Simulation summary

Formula & Space group & System & Method & Remark & Result \\
\hline
tetragonal Al$_{3}$ScN$_{4}$ & I-42m & - & r2SCAN with independent particles and HSE06's gap, at long wavelengths & - & IPA birefringence Δn(0) in the static limit 0.001; static refractive index in the independent-particle approximation 2.16 \\
cubic Ni$_{12}$Fe$_{3}$Nb & Im-3m & - & DFT (r2SCAN) & - & density ρ 8.97 g cm⁻³; decomposition energy ΔE$_{d}$ (compound minus competing phases) 35 meV atom⁻¹; energy of cohesion 4.90 eV/atom; DOS(E$_{F}$) 0.62 per eV per atom \\
orthorhombic DyO$_{4}$N & Aem2 & - & r2SCANh & - & density ρ 5.30 g cm⁻³; decomposition energy ΔE$_{d}$ (compound minus competing phases) 12 meV atom⁻¹ \\
tetragonal Fe$_{8}$MnZn$_{3}$O$_{16}$ & P-4m2 & - & r2SCAN+U & without scattering by spins & lattice thermal conductivity along the a axis at 300 K from the Boltzmann transport equation with r2SCAN+U 18.13 W/m-K; κ$_{lat}$,b (300 K, BTE, r²SCAN+U) 18.13 W/m-K; c-axis lattice thermal conductivity at 300 K from the Boltzmann transport equation with r2SCAN+U 18.04 W/m-K; r2SCAN+U Boltzmann-transport lattice thermal conductivity κ$_{l}$ along the highest-κ direction at 300 K 18.13 W/m-K; directionally averaged isotopically pure lattice thermal conductivity κ$_{lat}$ at 300 K from the Boltzmann transport equation with r²SCAN+U 18.28 W/m-K \\
β-Nb2N & P-31m & - & DFT (r2SCAN) & - & mean interband contribution to Im ε between 800 and 2500 nm 28.6; average C$_{abs}$/V of a small sphere in water (λ = 700–1350 nm) 3.5 μm² per μm³; average C$_{abs}$/V of a small sphere in water (λ = 400–700 nm) 10.8 μm² per μm³ \\
Mg5Cd6 & Cmmm & (151) surface & DFT (r2SCAN) & - & surface energy per unit area 0.7 J/m2 \\
hexagonal Ga$_{2}$NiZr$_{6}$ & P-62m & - & r2SCAN, from the optical spectrum & - & plasma frequency of the Drude term 3.89 eV \\
monoclinic ScCu$_{2}$YTe$_{4}$ & P2/m & - & phonons at Γ and the response to a field (r2SCAN+rVV10) & - & relative permittivity ε$_{r}$ (static, AMSET input) 19.0; effective polar phonon energy 22 meV \\
tetragonal Y$_{2}$O$_{2}$Se (yttrium oxyselenide) & I4/mmm & - & hybrid DFT (HSE06) & - & calculated band gap 3.0 eV \\
tetragonal BiLaO$_{2}$I$_{2}$ & P4mm & - & r2SCAN, static, by perturbation theory & - & maximum static SHG coefficient for parallel polarizations 17.95 pm/V; powder-averaged static SHG coefficient 15.90 pm/V \\
orthorhombic OsMn & Pmma & - & r2SCAN+DMFT at 600 K with a fixed double counting & - & relative change in resistivity for a tenfold reduction in the assumed scattering rate 70 % \\
Sc2Rh3In & P-3m1 & - & DFT (r2SCAN) & - & formation energy from the elements -1.0 eV/atom \\
CuPt-ordered InGaP2 & R3m & - & DFT (r2SCAN) & - & cell volume per atom 23 Å^3/atom \\
σ-Ta2Al & P42/mnm & (201) surface & DFT (r2SCAN) & - & surface energy per unit area 2.7 J/m2 \\
johannsenite (MnCaSi$_{2}$O$_{6}$) & - & - & r2SCAN+U & - & maximum magnetic moment on an individual atom 4.22 μB; saturation magnetisation μ_0M_s 0.00 T; energy gain of the FM state over the most stable alternative spin configuration -8.6 meV per magnetic atom \\
trigonal SnGaS$_{3}$ & P-31m & - & HISS & - & calculated bandgap energy E$_{g}$ from HISS 0.97 eV; calculated excess of the smallest direct bandgap over the fundamental bandgap at the HISS level 0.87 eV \\
rhombohedral NiZn$_{2}$SeO$_{6}$ & R3 & - & r2SCAN+U & - & maximum magnetic moment on an individual atom 1.68 μB; saturation magnetisation μ_0M_s 0.00 T; energy gain of the FM state over the most stable alternative spin configuration -1 meV per magnetic atom \\
cubic AlGa$_{3}$Sb$_{4}$ & P-43m & - & hybrid DFT (HSE06) & - & calculated direct gap E$_{g}$^dir 1.09 eV \\
orthorhombic BiZr & Cmcm & - & DFT (r2SCAN) & - & density ρ 9.82 g cm⁻³; decomposition energy ΔE$_{d}$ (compound minus competing phases) -50 meV atom⁻¹; energy of cohesion 4.45 eV/atom; DOS(E$_{F}$) 0.63 per eV per atom \\
Zr3GaN & Cmcm & - & phonons alone in r2SCAN, at 300 K & - & electron mean free path λ at 300 K (r2SCAN) 4.7 nm \\
orthorhombic ZrGe$_{2}$ (zirconium digermanide) & Cmcm & (130) slab & DFT (r2SCAN) & - & surface energy per unit area 1.3 J/m2 \\
orthorhombic Cd$_{2}$HgTe$_{3}$ & Imm2 & - & HSE06+D3 & - & calculated band gap 1.1 eV \\
(10-11)-oriented rhombohedral CrFe$_{3}$Zn$_{2}$O$_{8}$ surface & R-3m & - & r2SCAN+U & - & surface energy per unit area 1.6 J/m2 \\
Sr2CuO2Br & R-3m & - & hybrid DFT (HSE06) & - & calculated direct gap E$_{g}$^dir 4.27 eV; density ρ 4.33 g cm⁻³; decomposition energy ΔE$_{d}$ (compound minus competing phases) -50 meV atom⁻¹ \\
orthorhombic WTa$_{3}$ & Immm & - & DFT (r2SCAN) & - & ratio of the two largest principal plasma energies (smaller/larger) 0.87; solar absorptivity of a planar surface 36 %; luminous transmittance in daylight (200 nm film) 0.00 %; −Re(ε)/Im(ε) at a wavelength of 555 nm 0.00; spectral reflectance at 555 nm 48 %; difference in reflectivity between polarization directions at a wavelength of 555 nm 4 points \\
CaSiTeO6 & P312 & temperature: 300, mass of: Ca, mass: 10.0 & Boltzmann equation in r2SCAN, with Ca's mass set to 10 & - & κ$_{l}$,avg (300 K, BTE, r2SCAN, mass of one element modified) 17.41 W/m-K; maximum directional κ$_{L}$ at 300 K from the r2SCAN phonon Boltzmann transport equation with one element's mass modified 22.44 W/m-K; smallest principal component of the lattice thermal conductivity tensor at 300 K from the Boltzmann transport equation with r²SCAN and a modified mass for one element 7.34 W/m-K; ratio of κ$_{ph}$ along the most conductive direction to that along the least conductive at 300 K with one element assigned a different mass (Boltzmann transport, r²SCAN meta-GGA) 3.06; r2SCAN BTE isotope-pure κ$_{ph}$ at T = 300 K, averaged over directions, with one element assigned a different mass 17.86 W/m-K; mean relative phonon linewidth at 300 K (BTE, r2SCAN, one element's mass changed) 1.00 % \\
rhombohedral Y$_{3}$LaS$_{6}$ & R-3 & - & r2SCAN+rVV10 & - & r2SCAN-BTE κ$_{l}$ ∥ a at 300 K 2.09 W/m-K; r2SCAN lattice thermal conductivity κ$_{L}$ in the b direction at 300 K from the phonon Boltzmann equation 2.09 W/m-K; r2SCAN BTE lattice thermal conductivity along c at 300 K 2.42 W/m-K; Λ$_{50}$ at 300 K (phonon BTE, r2SCAN) 29.9 nm; average lattice thermal conductivity κ$_{L}$ at 300 K without isotope scattering (Boltzmann transport equation, r2SCAN) 2.20 W/m-K; 4-phonon to total scattering rate ratio for heat-carrying modes (phonon BTE, r2SCAN, 300 K) 8.7 % \\
MgFeVMo3O14 & P1 & - & derived from displacements and Berry phases for the dielectric response (r2SCAN+U) & - & average frequency ω$_{avg}$ of the polar lattice vibrations 145 cm⁻¹ \\
Nd3AlGe3 & Cmcm & spin-orbit: if heavy & DFT (r2SCAN) & - & minimum over directions of the phonon-limited resistivity ρ at 300 K (r2SCAN, with SOC correction if any) 77.91 μΩ·cm; ratio of worst-direction to best-direction resistivity in r2SCAN, after any SOC correction 1.36; resistivity due to phonon scattering at 77 K, calculated with Ziman's formula 15.37 μΩ·cm; temperature coefficient of the phonon-limited resistivity at 300 K (r2SCAN, with any spin-orbit correction) 0.355 % per K; electron transport relaxation time τ$_{tr}$ at 300 K (Drude model, r2SCAN, incl. any SOC correction) 7.7 fs; r²SCAN intraband plasma frequency with spin-orbit coupling correction, if any 2.66 eV \\
hexagonal Zr$_{2}$N$_{2}$Se & P6$_{3}$/mmc & - & DFT (r2SCAN) & - & lattice contribution to the thermal conductivity at 300 K, maximized over direction (Boltzmann equation, r2SCAN functional) 21.30 W/m-K \\
monoclinic Na$_{2}$SnC$_{4}$O$_{8}$ & C2/c & - & DFT (r2SCAN) & - & density ρ 3.00 g cm⁻³; decomposition energy ΔE$_{d}$ (compound minus competing phases) 88 meV atom⁻¹; energy of cohesion 5.36 eV/atom \\
Li3AuTl2 & P4/mmm & - & DFT (r2SCAN) & - & square root of the Fermi-surface average of v_F² 11.69 10⁵ m/s; unscreened plasma frequency along a 7.67 eV; ω$_{p}$ (E ∥ b) 7.67 eV; plasma energy along the c direction 6.84 eV \\